First-principles data

Compound  Symmetry  Case  Functional  Wavenumber of the lowest-lying optical phonon at the Brillouin zone centre (negative if imaginary) [cm^-1]
monoclinic PdCoSi$_{2}$  P2$_{1}$/m  -  MACE-MPA-0 (machine-learned potential)  110.2
GeSe (germanium monoselenide)  -  sheet  PET-OMat-S (machine-learned potential)  68.58
cubic NiSi$_{2}$ (nickel disilicide)  Fm$\bar{3}$m  8 GPa  GFN1-xTB (tight binding)  213.8
WHfSi2  P-6m2  on the lattice of WTiSi2  MACE-MPA-0 (machine-learned potential)  86.73
monoclinic MgGeO$_{3}$ (magnesium metagermanate)  C2/m  -  rigid-ion Morse (force field)  112.6
1T-tantalum(IV) sulfide  -  4 GPa  DFT (LDA)  244.8
orthorhombic TaTiN$_{2}$  Imm2  -  DFT-PBE  139.6
wurtzite AlN  P63mc  -1.5% biaxial strain in the (0001) plane  r²SCAN+rVV10  243.3
tetragonal HfZrSi$_{2}$O$_{8}$  I$\bar{4}$m2  (001) biaxial strain, ε = +1.5%  DFT (LDA)  145.4
trigonal Ga$_{2}$AlSb$_{3}$  P3m1  -  PET-OMat-S (machine-learned potential)  43.46
tetragonal MnNiCo$_{2}$  P4mm  -  MEAM (force field)  73.93
trigonal AlB$_{2}$P$_{2}$Sb  P3m1  -  PBE+D3(BJ)  97.05
ordered CdS$_{0.5}$Se$_{0.5}$  -  sheet  DFT-PBE  55.36
rhombohedral ordered PbS$_{0.5}$Se$_{0.5}$  R$\bar{3}$m  (11$\bar{2}$0) biaxial strain, ε = +2%  PET-OMAD-S (machine-learned potential)  11.48
rhombohedral Zr$_{5}$Al$_{2}$C$_{3}$  R$\bar{3}$m  -  SevenNet-l3i5 (machine-learned potential)  53.39
orthorhombic CoB (cobalt monoboride)  Cmcm  +2.4% [100] uniaxial strain  PET-OMat-S (machine-learned potential)  174.4
HfS$_{2}$ (hafnium disulphide)  -  sheet, +0.75% in-plane biaxial strain  DFT-PBEsol  154.5
CdI2-type magnesium iodide  P$\bar{3}$m1  +1.6% equibiaxial strain in (0001), other strain components zero  r²SCAN+D3(BJ)  64.94
CdCl2-type nickel dichloride  -  -  PBE+D3(BJ)  168.2
2H-gold  -  -  DFT-PBEsol  39.78
orthorhombic Al$_{3}$GaP$_{2}$As$_{2}$  Fmm2  -  DFT-PBE  103.8
rutile SnO2  P42/mnm  +1% biaxial strain in the (001) plane  MACE-MPA-0 (machine-learned potential)  120.9
orthorhombic Pt$_{10}$AuAlP$_{2}$  Pmmm  -  MACE-MPA-0 (machine-learned potential)  51.08
antiferrodistortive strontium titanium oxide  -  (001) biaxial strain, ε = +0.75%  PET-OMat-S (machine-learned potential)  -166.5